- non-crystalline InGaZnO4, Ga atom (bonded to 4 O at 1.82 to 1.87 Å) (the lower in coupling of 2 such), melt-quench model no. 7, without defects: HSE06 on r²SCAN geometries (remark: such values missed their lab check; a learned potential made the glass) ⁷¹Ga quadrupole coupling constant (C_Q) 7.5 MHz